Simulation summary

* amorphous SiO2 with 4.1 OH per 100 Å² of surface, reaction O-H* + MoOCl4 → O-MoOCl3* + HCl at a full inhibitor layer of butylphosphonic acid (bound by BuPO3H2 + OH* → PC4H10O3* + H2O; 3.4 per nm²), less one molecule per cell,, surface cell area 1.45 nm²: r2SCAN+rVV10 (remark: one patch of a glass that a learned potential made; the slab has a lower form) d(H–Cl) of the reacting pair at the TS 1.44 Å, d(Mo–O) of the reacting pair at the TS 2.09 Å, d(O–H) of the reacting pair at the TS 1.36 Å, d(Mo–Cl) of the reacting pair at the TS 2.79 Å